{"compound": "cubic Si", "space_group": "No. 227", "system": "Pt on an interstitial site at the 90° Lomer dislocation, Burgers vector 1/2⟨110⟩, line along ⟨110⟩, glide plane (001), core structure: 5/7 ring, one defect per 15.4 Å of line", "method": "DFT-r2SCAN", "remark": "the crystal between the cell's cores is strongly sheared", "distance between Pt and its closest neighboring atom at the core, charge 0 [Å]": 2.38, "net atomic charge of Pt at the dislocation core from Löwdin population analysis, charge state 0 [e]": 0.30, "lowest-energy site to core center distance (q = 0) [Å]": 2.7, "excess Voronoi volume of its most stable site in the clean dislocation core, for charge state 0 [%]": 12.8}
{"compound": "Ge", "space_group": "Fd-3m", "system": "Pt on Ge's site at the 30° Shockley partial, Burgers vector 1/6⟨112⟩, line along ⟨110⟩, glide plane (111), core structure: glide set, with its core atoms paired along the line, one defect per 16.1 Å of line", "method": "DFT-r2SCAN", "shortest interatomic distance from Pt in the bulk crystal (charge state 0) [Å]": 2.40, "Löwdin partial charge of Pt in the bulk for the 0 charge state [e]": 0.40, "ΔV_rel (bulk, q = 0) [Å3]": -1.4}
{"compound": "cubic Nb", "space_group": "No. 229", "system": "Pt_Nb at the 1/2⟨111⟩ edge dislocation, 1/2⟨111⟩(110) slip system, dislocation line along ⟨112⟩, one defect every 8.0 Å along the dislocation", "method": "DFT-PBEsol", "bulk value of the shortest Pt bond length [Å]": 2.83, "Lowdin charge of Pt, bulk [e]": 0.39}